DFT results

Within r2SCAN meta-GGA, RaAu [Cmcm, #63] is found to have a volume of 36.4 Å³/atom.

MgCdZn2P4 [P21, #4] was studied in HSE06, on the structure from r2SCAN, of the electrons alone, at long wavelengths, where its birefringence in HSE06 equals 0.231 and its refractive index in HSE06 equals 3.378.

Mn3SnGe2 [P6/mmm, #191] was studied in r2SCAN meta-GGA, where its net moment equals 0.00 μB/atom.

The (001) surface of In4Bi3 [Cmcm] was studied in r2SCAN+rVV10, where its surface energy equals 0.50 J/m2.

Within HSE06 hybrid DFT, MgAlNOF6 [Ima2, #46] is found to have a theoretical band gap of 3.45 eV.

Within r2SCAN+rVV10, Rb2PdGe2Cl12 [C2/m, #12] is found to have a volume of 29.3 Å³/atom.

YScO2Se [P3m1, #156] was studied in r2SCAN meta-GGA, where its density equals 5.13 g/cm³, its energy above competing phases equals 50 meV/atom and its cohesive energy equals 6.55 eV/atom.

Within r2SCAN meta-GGA, MgAl2SiP4 [Cm, #8] is found to have a static permittivity of 9.8.